PET-OMAD-S (machine-learned potential) predicts that ZrTi6Sn3Si in R3m has a B_0 of 115 GPa.
r²SCAN+D3(BJ) predicts that Bi2CN17 in P1, #1 (closely spaced impurity pair) (remark: doubtful: the reference from which the result counts may be unsound) has an E_int of the pair (< 0 for attraction) of -1.565 eV.
DFT (PBEsol) predicts that Y2Sc2Ag7Hg in P1, #1 has a mean Hg–neighbor distance (10 nearest neighbors) of 2.971 Å.
HSE06+D3(BJ) predicts that In3GaSe2S2 in Pm, #6 has a computed widest DOS gap near the Fermi level E_F of 1.428 eV and a computed HOMO-LUMO gap of 1.428 eV.
DFT (r2SCAN) predicts that Ag2In2Sn(100) surface in P4/mbm, #127 (4.1 Å slab) has a computed band gap of 0.00 eV.
DFT (LDA) gives Ir4PtCu in Amm2, #38 a DOS within ~0.4 eV of E_F of 1.247 states/eV per atom.
r²SCAN+D3(BJ)-ATM gives a neutral P-on-In antisite in In2Ga2P3As in Amm2 (32-atom cell, from the pure elements) a defect formation energy of 2.64 eV.
HSEsol predicts that LiPoO2Br in P2_1/m, #11 has a conduction-band effective mass of 0.97 m_0.
GW (G₀W₀@r²SCAN) gives a neutral S vacancy defect (site 3 of 3) in Cd3Zn3TeS3Se2 in Cm, #8 (supercell size: 36 atoms) a computed widest DOS gap near the Fermi level E_F of 2.279 eV and a computed HOMO-LUMO gap of 2.279 eV.
DFT (r2SCAN) predicts that MgSc2Zn in P4mm, #99 has a unit cell dimension a of 3.155 Å and a c lattice constant of 8.463 Å.
DFT (PBEsol) predicts that neutral Cd on the Hg site in CdHgZn2Te4 in Amm2, #38 (supercell size: 32 atoms) has a computed widest DOS gap near the Fermi level E_F of 0.479 eV and a computed HOMO-LUMO gap of 0.479 eV.
r²SCAN+D3(BJ)-ATM predicts that AgZnGa in P3m1, #156 has a computed band gap of 0.00 eV.
PET-OMAD-S (machine-learned potential) gives Pt5Ag3 in Amm2, #38 a formation enthalpy of 0.00 eV atom⁻¹.
GW (G₀W₀@r²SCAN) gives Cs2N3Br in P4/mbm, #127 a computed widest DOS gap near the Fermi level E_F of 6.283 eV and a computed HOMO-LUMO gap of 6.283 eV.
DFT (r2SCAN) predicts that Mg2Zn3Se5 in I-4m2, #119 has a computed band gap of 2.31 eV.
r²SCAN-L predicts that NbCr2Se6 in C2/m has a magnetic moment of 0.58 μB per atom.